First-principles data

r²SCAN gives trigonal nickel gold germanide (Ni27Au14Ge10) in P-3, #147 a crystal density of 12.63 g/cc, a decomposition energy (negative if stable) of 50 meV per atom, an atomization energy per atom of 4.29 eV per atom and a Fermi-level density of states of 0.47 per eV per atom. r²SCAN predicts that Fe2Co3NiAl2 in Pn-3m has a crystal density of 7.20 g/cc, an atomization energy per atom of 4.82 eV per atom and a Fermi-level density of states of 0.259 per eV per atom. r²SCAN gives Ba3SnS5 in I4/mcm a crystal density of 4.41 g/cc, a decomposition energy (negative if stable) of 28 meV per atom and an atomization energy per atom of 4.50 eV per atom. r2SCAN+rVV10 predicts that AgCd3InTeSe4 in Cm has a crystal density of 5.68 g/cc, a decomposition energy (negative if stable) of 42 meV per atom and an atomization energy per atom of 2.88 eV per atom. r2SCAN+rVV10 gives tetragonal platinum indium phosphide (Pt2InP) in P-4m2, #115 a crystal density of 10.40 g/cc, an atomization energy per atom of 4.91 eV per atom and a Fermi-level density of states of 0.362 per eV per atom. r²SCAN gives Tl4Al6SiS13 in I-4c2 a crystal density of 3.65 g/cc and an atomization energy per atom of 4.12 eV per atom. r2SCAN+rVV10 gives HgInAsSe in R3m a crystal density of 6.83 g/cc, a decomposition energy (negative if stable) of 24 meV per atom and an atomization energy per atom of 2.61 eV per atom. r2SCAN+U gives Sr3Fe2TiO9 in P4/mmm a crystal density of 5.40 g/cc and a Fermi-level density of states of 0.07 per eV per atom. r²SCAN predicts that monoclinic lithium copper oxide (LiCu4O8) in C2/m, #12 has a crystal density of 4.71 g/cc, a decomposition energy (negative if stable) of 243 meV per atom, an atomization energy per atom of 3.58 eV per atom and a Fermi-level density of states of 0.07 per eV per atom. r²SCAN predicts that monoclinic Ca2AcPI4 in P2_1/m, #11 has a crystal density of 4.41 g/cc and an atomization energy per atom of 3.82 eV per atom. r²SCAN gives CsPd4Se2Cl4 in P-42m a crystal density of 4.90 g/cc, a decomposition energy (negative if stable) of 16 meV per atom, an atomization energy per atom of 3.33 eV per atom and a Fermi-level density of states of 0.21 per eV per atom. r²SCAN predicts that trigonal terbium nitride (Tb6N5) in P-3m1, #164 (NSP calculation) has a crystal density of 9.28 g/cc and a Fermi-level density of states of 0.289 per eV per atom. r2SCAN+U predicts that Ni2Sc2O7 in Fd-3m has a crystal density of 5.02 g/cc and a decomposition energy (negative if stable) of 43 meV per atom. r²SCAN gives Sc4Al2N3 in P-3m1 a crystal density of 3.58 g/cc, a decomposition energy (negative if stable) of 128 meV per atom, an atomization energy per atom of 5.69 eV per atom and a Fermi-level density of states of 0.37 per eV per atom. r²SCAN gives hexagonal strontium indium arsenide (SrIn2As2) in P6_3/mmc, #194 a crystal density of 5.44 g/cc, a decomposition energy (negative if stable) of -62 meV per atom and an atomization energy per atom of 3.27 eV per atom. r2SCAN+rVV10 gives monoclinic Rb2TeSe3 in P2_1/c, #14 a crystal density of 4.14 g/cc, a decomposition energy (negative if stable) of 24 meV per atom and an atomization energy per atom of 2.87 eV per atom. r²SCAN gives monoclinic ZnAl2As2Te in Cc, #9 a crystal density of 4.45 g/cc, a decomposition energy (negative if stable) of 42 meV per atom and an atomization energy per atom of 3.34 eV per atom. GGA-PBEsol predicts that tetragonal Y-Rh-Pd compound Y10Rh3Pd27 in I4/m, #87 has a crystal density of 10.18 g/cc, a decomposition energy (negative if stable) of 26 meV per atom and a Fermi-level density of states of 0.61 per eV per atom. r²SCAN gives orthorhombic scandium rhodium germanide (ScRhGe) in Pnma, #62 a crystal density of 7.34 g/cc, a decomposition energy (negative if stable) of -61 meV per atom, an atomization energy per atom of 5.50 eV per atom and a Fermi-level density of states of 0.34 per eV per atom. r2SCANh gives tetragonal strontium platinum tin oxide (Sr7PtSn8O24) in P4/mmm, #123 a crystal density of 6.88 g/cc. r²SCAN gives monoclinic nickel tungsten sulfide (NiW4S8) in P2_1/m, #11 a crystal density of 7.50 g/cc, a decomposition energy (negative if stable) of 66 meV per atom and an atomization energy per atom of 5.40 eV per atom. r²SCAN gives monoclinic LiYMgB2N4 in P2/m, #10 a crystal density of 2.89 g/cc, a decomposition energy (negative if stable) of 46 meV per atom and an atomization energy per atom of 5.62 eV per atom. r²SCAN gives Pt2PdSn in P4/mmm a crystal density of 15.79 g/cc, a decomposition energy (negative if stable) of -5 meV per atom, an atomization energy per atom of 5.13 eV per atom and a Fermi-level density of states of 0.20 per eV per atom. GGA-PBEsol predicts that LiMg2Hf2TaN6 in Fddd has a crystal density of 8.77 g/cc and a decomposition energy (negative if stable) of 13 meV per atom. r²SCAN gives orthorhombic tantalum niobium lead boride (Ta3NbPbB4) in Immm, #71 a crystal density of 12.20 g/cc, a decomposition energy (negative if stable) of 96 meV per atom, an atomization energy per atom of 7.11 eV per atom and a Fermi-level density of states of 0.32 per eV per atom. r²SCAN predicts that orthorhombic Sc3O4F in Cmc2_1, #36 has a crystal density of 3.38 g/cc, a decomposition energy (negative if stable) of 30 meV per atom and an atomization energy per atom of 6.95 eV per atom. r2SCAN+rVV10 predicts that CdZnBe2Te4 in P21 has a crystal density of 5.53 g/cc, a decomposition energy (negative if stable) of 20 meV per atom and an atomization energy per atom of 3.06 eV per atom. r²SCAN predicts that orthorhombic iridium germanide (IrGe) in Pnma, #62 has a crystal density of 14.08 g/cc, a decomposition energy (negative if stable) of -15 meV per atom, an atomization energy per atom of 5.84 eV per atom and a Fermi-level density of states of 0.51 per eV per atom. r²SCAN predicts that trigonal Li2Mg3Al2Te2Se5 in P-3m1, #164 has a crystal density of 3.89 g/cc, a decomposition energy (negative if stable) of 86 meV per atom and an atomization energy per atom of 3.48 eV per atom. r²SCAN predicts that tetragonal sodium manganese arsenide (NaMnAs) in P4/nmm, #129 has a crystal density of 4.13 g/cc, a decomposition energy (negative if stable) of -173 meV per atom and an atomization energy per atom of 3.07 eV per atom. When NaMnAs (P4/nmm) is measured, the density is 4.09 g/cm³ (Cu2Sb type, measured density). r2SCAN+rVV10 gives orthorhombic Ba-Al-Bi compound Ba3AlBi3 in Cmce, #64 a crystal density of 6.26 g/cc, a decomposition energy (negative if stable) of -27 meV per atom and an atomization energy per atom of 3.55 eV per atom. SCAN gives orthorhombic Ba4Sb2O in Cmcm, #63 a crystal density of 5.27 g/cc.